| crystal | case | theory | remark | harmonic wavenumber of the band's lowest mode [cm-1] | harmonic wavenumber of the band's highest mode [cm-1] |
|---|---|---|---|---|---|
| α-cristobalite SiO2(101) with 4.9 single silanols per nm² | band of the Si-O stretch of OH bonded to Si (mixed with the bend of OH bonded to Si; motion of the slab's own bonds; 5 modes per cell) at the reacting site before the step O-H* + Ir(EtCp)(cod) → O-Ir(cod)* + EtCpH (cod = 1,5-cyclooctadiene), 1.6 nm² cell | r2SCAN+rVV10 | such values missed their lab check in r2SCAN+rVV10 | 891 | 957 |